SiO2/Si(001), added As atom (bonded to 3 Si at 2.39 to 2.42 Å; 0.5 Å into the Si from the interface) at a Si dangling bond (backed by three Si, a model of the Pb1 centre) with As in place of the Si (charge 0; 0.5 Å into the Si from the interface) in a stack by r²SCAN ΔSCF on HSE06 geometries (remark: atoms' shifts narrowly missed their lab check; one small model of the interface) => difference of the As 3d binding energy from that of gaseous AsH3 (the solid's counted from the valence band maximum of Si, and the gas's from the vacuum level) -8.06 eV